1. Na3AgTe2 in Ibam: r2SCAN+rVV10 modulus of elasticity in shear 8 GPa, E-modulus 20 GPa
2. beta-tin: DFT (r2SCAN) formation energy from the elements 0.13 eV per atom; vs measured: Sn (grey tin, Fd-3m): formation enthalpy -2.09 kJ/mol (298 K, relative to white tin)
3. aluminum monosulfide in #194: DFT (r2SCAN) modulus of elasticity in shear 16 GPa, E-modulus 40 GPa
4. Au4Cd3Zn in #123: DFT (r2SCAN) RMS Fermi velocity vF,rms 14.02 10⁵ m/s, plasma energy along the a direction 8.25 eV, plasma frequency for light polarized along b 8.25 eV, unscreened plasma frequency along c 8.54 eV
5. As2Te2Se in #166: r2SCAN+D4 volumetric mass density 5.99 g/cm3, energy relative to competing phases 5 meV per atom
6. Ba7SrCaSi12O15(CN2)6N8 in #1, share: 33: PBE0 with 33% exact exchange Eg (PBE0, α = 33%) 6.48 eV
7. NaLiCa4Sb2O2 in I4/mmm: G0W0 from r2SCAN (with r2SCAN's spin-orbit coupling added) calculated G0W0+SOC direct band gap 1.64 eV, calculated Eg,dir − Eg (G0W0+SOC) 0.00 eV
8. Cs2RbHf3Ge3SbO16(001) in #8: DFT (r2SCAN) (remark: may be polar) surface energy σ 0.87 J/m2
9. MgHgS2 in #166: hybrid DFT (HSE06) calculated energy gap 2.62 eV
10. AuTa3O8 in #72: hybrid DFT (HSE06) calculated energy gap 2.68 eV
11. PtSiS in #198, temperature: 300, mass of: Pt, mass: 58.7: Boltzmann equation in r2SCAN+rVV10, with Pt's mass set to 58.7 κl,avg (300 K, BTE, r2SCAN, mass of one element modified) 42.20 W/m·K, lattice thermal conductivity along the most conductive direction at 300 K (BTE, r2SCAN, atomic mass of one element changed) 42.20 W/m·K, lattice thermal conductivity along the least conductive direction at 300 K (BTE, r2SCAN, one element's atomic mass modified) 42.20 W/m·K, ratio of maximum to minimum directional lattice thermal conductivity at 300 K from the Boltzmann transport equation with r2SCAN and an altered atomic mass for one element 1.00, direction-averaged κL at 300 K without isotope scattering (r2SCAN phonon BTE, modified atomic mass for one element) 43.44 W/m·K, mean phonon Γ/ω at 300 K (r2SCAN BTE, atomic mass of one species altered) 0.17 %
12. ottemannite tin sesquisulfide: HSE06+D3 formation energy from the elements -0.52 eV per atom; vs measured: formation enthalpy -263.59 kJ/mol (298 K)
13. HgBi2 in #164: r2SCAN+rVV10 atomic volume 32.2 A^3/atom
14. K3Ba4Mn12Ga4As16 in P-3m1, double counting: fixed, bands: r2scan, kelvin: 600: r2SCAN+DMFT at 600 K with a fixed double counting, paramagnetic, with an assumed rate for phonons electrical resistivity at 600 K from dynamical mean-field theory 2189 μΩ-cm, paramagnetic DMFT Seebeck coefficient at 600 K 103 μV K⁻¹
15. ScBeSi(10-11) in #194: r2SCAN+rVV10 WF 3.67 eV
16. PbTi2O6 in #12: hybrid DFT (HSE06) calculated energy gap 2.27 eV
17. La3Sb2Te in Immm: r2SCAN+rVV10 magnetic moment per atom 0.00 μ_B/atom
18. Fe3RuS8 in #10: hybrid DFT (HSE06) calculated min. direct gap 2.26 eV
19. CdSb2 in #14: AMSET without the carriers' screening of phonons (r2SCAN's bands fitted to HSE06's, with spin-orbit coupling) AMSET hole drift mobility at T = 300 K 297 cm²/(V s), Seebeck coefficient calculated with AMSET at 300 K and a hole concentration of 10¹⁹ cm⁻³ 229 μV K⁻¹, AMSET-calculated p-type mobility at 300 K along the axis with the second-highest mobility 146 cm²/(V s), intrinsic hole–polar-phonon scattering rate at 300 K 20.3 per ps, fraction of hole scattering due to polar phonons in the pure crystal at 300 K 85 %, AMSET-predicted p-type electrical conductivity at a carrier density of 10¹⁹ cm⁻³ and T = 300 K 282 S/cm
20. sodium tetraiodoaluminate in #52: DFT (r2SCAN) calculated min. direct gap 3.77 eV
21. tetragonal lead(II,IV) oxide, temperature: 300: Boltzmann equation in PET-MAD, on a structure that the potential relaxed and DFT didn't relative coherence contribution to the lattice thermal conductivity at 300 K (BTE, machine-learned potential) 14.00 %, fraction of the scattering of heat-carrying phonons arising from four-phonon (4ph) processes at 300 K in a Boltzmann transport calculation with a machine learning interatomic potential (MLIP) 14.0 %, thermal-conductivity-weighted median phonon mean free path at 300 K from the BTE with a machine-learning interatomic potential 23.6 nm, κph(300 K) along a from Boltzmann transport with a machine-learned force field 1.61 W/m·K, κ_lat along the b axis at 300 K from the phonon Boltzmann equation with a machine-learned potential 1.61 W/m·K, c-axis lattice thermal conductivity at 300 K from the Boltzmann transport equation with a machine-learned potential 2.02 W/m·K
22. α-PbSnF4 in P4/nmm: r2SCAN+rVV10 magnetic moment per atom 0.00 μ_B/atom
23. Be2AlF7 in P312, (10-10) surface: DFT (r2SCAN) surface energy σ 0.70 J/m2
24. Ba4Bi2O in #107: AMSET without the carriers' screening of phonons (r2SCAN's bands fitted to HSE06's, with spin-orbit coupling) polar optical phonon (POP) fraction of intrinsic electron scattering at 600 K 98 %, ratio of the maximum n-type power factor along the best axis to the worst-axis power factor at the same carrier concentration (AMSET, 600 K) 3.3, (S²σ)_max along the best-performing axis (n-type, T = 600 K, AMSET) 3.8 μW/(cm K²), electrical conductivity at an electron concentration of 10¹⁹ cm⁻³ and 600 K (AMSET) 52 S/cm, μn from AMSET at 600 K and 10¹⁹ electrons/cm³ 32 cm²/(V s)
25. In5Ta5O4(CN2)F20 in #8: hybrid DFT (HSE06) ε∞ 2.64, frequency of the lowest Γ-point optical mode 10 1/cm, wavenumber of the highest vibrational mode at the Brillouin zone center with TO–LO splitting 2250 1/cm
26. Cs2Sn2S3 in #199: DFT (r2SCAN) modulus of elasticity in shear 2 GPa, E-modulus 6 GPa
27. KYHf3CN4 in R3m: DFT (r2SCAN) calculated energy gap 0.47 eV
28. antimony(V) sulfide in #40: r2SCAN+rVV10 modulus of elasticity in shear 7 GPa, E-modulus 17 GPa
29. Sm11Rh4Hg9 in Cmmm: DFT (r2SCAN) atomic volume 24.5 A^3/atom
30. Rb2InGaTe4 in I-42m: hybrid DFT (HSE06) calculated energy gap 1.68 eV
31. VIrGe(210) in #216: DFT (r2SCAN) (remark: may be polar) surface energy σ 2.38 J/m2
32. Li5SiSb4 in P4/m, (201) surface: DFT (r2SCAN) (remark: perhaps lowered by a distortion) surface energy σ 0.36 J/m2